First-principles data

compound  space group  case  method  remark  result
InScB₂Sb₄  #121  -  BEEF-vdW  -  computed energy gap 0.0 eV
LuNbO₄  #36  -  rMS-RPBEl  -  average electron effective mass 1.50 mₑ
Mg₂As₂S₄BrCl  #8  at the lattice parameters of Mg₂Sb₂S₄BrCl  DFT (PBEsol)  doubtful  mean high-frequency relative permittivity 7.332; n_avg (long-wavelength limit, mean over directions) 2.708
V₄CoAg  #123  -  DFT (PBEsol)  doubtful: the cell is unstable against strain in DFT  single-crystal elastic constant C11 311.4 GPa; single-crystal elastic constant C12 134.3 GPa; single-crystal elastic constant C13 137.9 GPa; single-crystal elastic constant C33 302.6 GPa; single-crystal elastic constant C44 62.11 GPa